Simulation summary

When C15 NbCr2 (space group Fd-3m, #227) is calculated with DFT-r2SCAN, the density of states within about 0.4 eV of the Fermi level is 1.024 states/eV per atom.
We ran r²SCAN+SOC on tellurium-site bromine (Br_{Te}) in Sc3As2Te (space group P6_3/mmc, #194) (1/8 substitution) and found that its density of states within about 0.4 eV of the Fermi level is 0.319 states/eV per atom.
We ran DFT (LDA) on indium-site tin (Sn_{In}) in Cu4In intermetallic (space group C2/c, #15) (1/6 substitution) and found that its density of states within about 0.4 eV of the Fermi level is 0.291 states/eV per atom.
We ran rMS-RPBEl on Sc3Se (scandium selenide) (space group Pnma, #62) and found that its density of states within about 0.4 eV of the Fermi level is 0.940 states/eV per atom.
We ran DFT-PBEsol on Y2CoPtC (space group P4/mmm) and found that its density of states within about 0.4 eV of the Fermi level is 0.489 states/eV per atom.
We ran DFT-HSE06 on a neutral titanium antisite on the niobium site (Ti_{Nb}) (next to 4 Nb and 10 Ti) in Ti5Nb5Mo2 intermetallic (space group C2/m, #12) (36-atom supercell) and found that its density of states within about 0.4 eV of the Fermi level is 1.033 states/eV per atom.
When titanium-site niobium (Nb_{Ti}) in L12 titanium trialuminide (1/8 substitution) is calculated with N12-SX, the density of states within about 0.4 eV of the Fermi level is 0.422 states/eV per atom.
We ran r²SCAN+SOC on a neutral In vacancy (site 6 of 6) in In3N2P (space group P3m1) (36-atom cell) and found that its density of states within about 0.4 eV of the Fermi level is 0.322 states/eV per atom.